Cs2PdI6 in No. 139 was studied in hybrid DFT (HSE06), where its calculated E_g equals 0.98 eV.

NaGaO2 in No. 166 was studied in DFT (r2SCAN), where its calculated E_g equals 3.96 eV.

Na2ZnSnO4 in No. 10 was studied in DD-r2SCANH with spin-orbit coupling, where its calculated E_g equals 4.86 eV.

La6ZnIn in No. 123 was studied in r2SCAN+rVV10, where its calculated E_g equals 0.00 eV.

Within DFT-PBEsol, LuPd2Au in I-4m2 is found to have a calculated E_g of 0.00 eV.

Within DD-r2SCANH, T2-MgAl2C2 is found to have a calculated E_g of 2.83 eV.

Ba2SnI6 in No. 157 was studied in r2SCAN+rVV10, where its calculated E_g equals 2.57 eV.

Na2VO2N in No. 15 was studied in hybrid DFT (HSE06), where its calculated E_g equals 2.98 eV.

Within hybrid DFT (HSE06), Li3ZnNCl2 in No. 160 is found to have a calculated E_g of 1.79 eV.

Within hybrid DFT (HSE06), K3WO3(PO4) in No. 12 is found to have a calculated E_g of 5.85 eV.

Within hybrid DFT (HSE06), Ra2YPaO6 in No. 225 is found to have a calculated E_g of 5.50 eV.

Within hybrid DFT (HSE06), Rb2Ge2O3 in No. 166 is found to have a calculated E_g of 2.15 eV.